Simulation summary

Within rev-vdW-DF2//r²SCAN+rVV10, CF2/GaAs(110)-(OH,H) with one OH on every top Ga and one H on every top As (coverage 0.74 per nm², reacted: CHOF2 (with OH from the surface, on Ga)) (remark: not checked against measurements; the surface is metastable, as it has a lower form; other products may be lower) is found to have a reactive adsorption energy E_ads vs. gas-phase adsorbate (more negative = stronger binding) of -2.27 eV. InMe3 adsorbed on bare monoclinic WO3(001) (coverage 0.92 per nm², reacted: split into InC2H6 (on O) and CH3 (on O), 1 In-C bond opened) was studied in rev-vdW-DF2//r²SCAN+rVV10 (remark: not checked against measurements; electrons probably enter the slab's conduction band, so it's sensitive to the cell and method; other products may be lower), where its reactive adsorption energy E_ads vs. gas-phase adsorbate (more negative = stronger binding) equals -2.12 eV. Si2H6 on rutile SnO2(110) with a fluorinated surface of 4.7 terminal and 4.7 bridging F per nm² (coverage 0.78 per nm², reacted: split into SiH2F (with F from the surface, on F) and SiH4 (unbound), 1 Si-H and 1 Si-Si bonds opened and 1 Si-H bond formed) was studied in r²SCAN+rVV10 (remark: not checked against measurements; electrons probably enter the slab's conduction band, so it's sensitive to the cell and method; depends on the slab's thickness; other products may be lower), where its reactive adsorption energy E_ads vs. gas-phase adsorbate (more negative = stronger binding) equals -1.93 eV. CF adsorbed at the bare (-111) face of monoclinic HfO2 (coverage 0.76 per nm², reacted: split into C (on Hf and O) and F (on Hf), 1 C-F bond opened) was studied in HSE06-D3//r²SCAN+rVV10 (remark: not checked against measurements; other products may be lower), where its reactive adsorption energy E_ads vs. gas-phase adsorbate (more negative = stronger binding) equals -3.88 eV.